DFT results

Formula & Space group & Case & Theory & Remark & Smallest eigenvalue of the on-site force-constant matrix of Si [eV/Å²] & on-site force constant of Si along the intermediate principal axis [eV/Å²] & Si self-force constant along the stiffest principal axis [eV/Å²] \\
\hline
ZnInGaO$_4$ & R3m & $\mathrm{Si_{O}}$, ordered supercell, O site with 1 Zn + 3 In neighbours, charge state +4, Si relaxed off-site (interstitial–vacancy-like) & DFT-PBEsol & its small supercell probably lowers the symmetry; rough, as an atom is too loosely held to be harmonic & 28.3 & 42.1 & 44.6 \\